First-principles data

At the r2SCAN level, a neutral nickel-on-cobalt antisite (NiCo) in nickel cobalt telluride (NiCo2Te4) (I41/amd) (28-atom cell) shows an average DOS within approximately ±0.4 eV of the Fermi level of 0.397 states/eV per atom. At the HSE06 level, Re2Mo2S5Te3 (Pm) shows an average DOS within approximately ±0.4 eV of the Fermi level of 0.318 states/eV per atom. At the TM level, N substituting for O (site 1 of 4) in Ba2Ta5O9 (P4/mmm) (1 in 18) shows an average DOS within approximately ±0.4 eV of the Fermi level of 0.168 states/eV per atom. According to r2SCAN, europium substituting for barium (EuBa) in barium scandium ruthenium oxide (Ba2ScRuO6) (Fm-3m) (1 in 6) (remark: not the ground state) has an average DOS within approximately ±0.4 eV of the Fermi level of 0.200 states/eV per atom, a spin polarisation near the Fermi level of -11.30 %, a total spin magnetic moment of the cell of 15.08 Bohr magnetons and a maximum site-projected spin moment of 6.276 Bohr magnetons. At the rev-vdW-DF2 level, cadmium substituting for copper (CdCu) (next to 3 Al, 3 Co, 1 Cu and 4 Hf) in intermetallic Hf2CoCu3Al2 (P3m1) (1 in 12) shows an average DOS within approximately ±0.4 eV of the Fermi level of 0.507 states/eV per atom. According to r2SCAN, Se substituting for I in Mo3S3I (R-3) (1 in 4) has an average DOS within approximately ±0.4 eV of the Fermi level of 0.590 states/eV per atom. At the HSE06 level, a neutral Zr vacancy (next to 4 C and 2 N) in Zr3Nb5C4N4 (P1) (32-atom cell) shows an average DOS within approximately ±0.4 eV of the Fermi level of 0.264 states/eV per atom. According to PBEsol, niobium gallium carbide (Nb4GaC2) (R-3m) has an average DOS within approximately ±0.4 eV of the Fermi level of 0.448 states/eV per atom. At the BEEF-vdW level, MoNi9Ga2 (P4/mmm) shows an average DOS within approximately ±0.4 eV of the Fermi level of 0.735 states/eV per atom. According to PBEsol, calcium platinum germanide (CaPtGe) (Imm2) has an average DOS within approximately ±0.4 eV of the Fermi level of 0.376 states/eV per atom. According to LDA, PuRu2Si2 (I4/mmm) has an average DOS within approximately ±0.4 eV of the Fermi level of 1.780 states/eV per atom, a spin polarisation near the Fermi level of 69.37 % and a maximum site-projected spin moment of 4.796 Bohr magnetons. According to HSE06+D3(BJ), Bi substituting for Se (3-fold site) in ScSe5 (Cmcm) (1 in 30) (remark: doubtful) has an average DOS within approximately ±0.4 eV of the Fermi level of 0.088 states/eV per atom. According to PBEsol, intermetallic Sr5In3 (Fmmm) has an average DOS within approximately ±0.4 eV of the Fermi level of 1.098 states/eV per atom. According to HSE06, ruthenium substituting for palladium (RuPd) in titanium palladium germanide (TiPdGe) (P31m) (1 in 9) (remark: doubtful: the average over energy may be far from the value at the Fermi level itself, and can even change the other way) has an average DOS within approximately ±0.4 eV of the Fermi level of 0.388 states/eV per atom. At the HSE06 level, Ca2Pt3AuGe4 (P-4m2) shows an average DOS within approximately ±0.4 eV of the Fermi level of 0.331 states/eV per atom. At the MGGAC level, a neutral vacant antimony site (VSb) in calcium palladium antimonide (Ca2Pd3Sb2) (C2/m) (28-atom cell) shows an average DOS within approximately ±0.4 eV of the Fermi level of 0.365 states/eV per atom. At the r2SCAN level, a neutral germanium-on-gallium antisite (GeGa) in calcium palladium gallium germanide (Ca3Pd2Ga3Ge) (P31m) (27-atom cell) shows an average DOS within approximately ±0.4 eV of the Fermi level of 0.362 states/eV per atom. According to LDA, bismuth substituting for nickel (BiNi) in fluorite-type nickel disilicide (1 in 16) has an average DOS within approximately ±0.4 eV of the Fermi level of 0.366 states/eV per atom. At the WC level, N substituting for C (next to 2 Tc and 4 U) in UTcC2 (Pnma) (12.5% N) shows an average DOS within approximately ±0.4 eV of the Fermi level of 1.276 states/eV per atom. According to rVV10, HfSTe (P-3m1) (remark: doubtful) has an average DOS within approximately ±0.4 eV of the Fermi level of 0.281 states/eV per atom. According to r2SCAN, intermetallic YRh4CuGa2 (P4/mmm) has an average DOS within approximately ±0.4 eV of the Fermi level of 0.481 states/eV per atom. According to PBEsol, MgTiPt6 (P4/mmm) has an average DOS within approximately ±0.4 eV of the Fermi level of 0.568 states/eV per atom. According to HSE06, Pd5Cu2Sb (C2/m) has an average DOS within approximately ±0.4 eV of the Fermi level of 0.294 states/eV per atom. At the LDA level, scandium substituting for niobium (ScNb) in 2H-niobium diselenide (25% Sc) shows an average DOS within approximately ±0.4 eV of the Fermi level of 0.778 states/eV per atom.